Experiment gives Fe2O3 (R-3c) an ordered moment of 5 μB (α, corundum, for Fe, approximate, neutron diffraction). Calculations on α-iron(III) oxide (R-3c) with WC yield a density of states within about 0.2 eV of the Fermi level of 1.262 states/eV per atom, a spin polarisation near the Fermi level of -20.42 % and a largest spin moment on one atom of 3.168 μB. With r2SCAN, we obtain for MoPd₈ (I4/mmm) ((001) in-plane biaxial strain of +1.5%, no out-of-plane cell relaxation) (remark: doubtful: the average over energy may be far from the value at the Fermi level itself, and can even change the other way) a density of states within about 0.2 eV of the Fermi level of 0.830 states/eV per atom. With TPSS, we obtain for Pt2CuAl (P2/m) (+2% uniaxial strain along [001]) a density of states within about 0.2 eV of the Fermi level of 0.476 states/eV per atom and a mean Fermi velocity of 5.192 10⁵ m/s. Calculations on Ti₂NbTe₄ (C2/m) with AM05 yield a density of states within about 0.2 eV of the Fermi level of 0.916 states/eV per atom and a largest spin moment on one atom of 0.000 μB. With HSE06, we obtain for LaRhAl₄Si₂ (P4/mmm) a density of states within about 0.2 eV of the Fermi level of 0.234 states/eV per atom, a shear modulus (Hill average) of 52.73 GPa, a Young's modulus (Hill average) of 136.1 GPa, an elastic constant C11 of 171.8 GPa, an elastic constant C12 of 77.23 GPa and an elastic constant C13 of 72.27 GPa. Calculations on ZnIn₂ (Fm-3m) with SCAN yield a density of states within about 0.2 eV of the Fermi level of 0.345 states/eV per atom. Calculations on Y₃Rh₂PtIn₃ (P-62m) with r2SCAN (remark: doubtful) yield a density of states within about 0.2 eV of the Fermi level of 0.582 states/eV per atom. With PBEsol, we obtain for rock salt tantalum monocarbide a density of states within about 0.2 eV of the Fermi level of 0.305 states/eV per atom and a mean Fermi velocity of 9.788 10⁵ m/s. With LDA, we obtain for IrSn2 (Fm-3m) a density of states within about 0.2 eV of the Fermi level of 0.462 states/eV per atom and a mean Fermi velocity of 7.298 10⁵ m/s. With vdW-DF-C09, we obtain for Mn₂AgSnS₄ (I-42m) a density of states within about 0.2 eV of the Fermi level of 0.549 states/eV per atom and a largest spin moment on one atom of 3.773 μB. With PBEsol, we obtain for SrNiPdGe (P-6m2) a density of states within about 0.2 eV of the Fermi level of 0.564 states/eV per atom. Calculations on In₄BN₂As₃ (R3m) with SCAN+rVV10 yield a density of states within about 0.2 eV of the Fermi level of 0.144 states/eV per atom.